Np-Sn compound NpSn₃ (Pm3̄m, #221) by r2SCAN => nearest neighbours (Np–Sn) 3.31 Å
NaCo2TeO6 (R3) by r²SCAN+U => nearest neighbours (Co–O) 1.91 Å, nearest neighbours (Te–O) 1.93 Å, nearest neighbours (Na–O) 2.20 Å
AgCu2IrCl8 (P-1) by r2SCAN => nearest neighbours (Cu–Cl) 2.22 Å, nearest neighbours (Ir–Cl) 2.34 Å, nearest neighbours (Ag–Cl) 2.53 Å
francium copper thorium sulfide FrCuThS₃ (Cmcm, #63) by r²SCAN+rVV10 => nearest neighbours (Cu–S) 2.32 Å, nearest neighbours (Th–S) 2.76 Å, nearest neighbours (Fr–S) 3.57 Å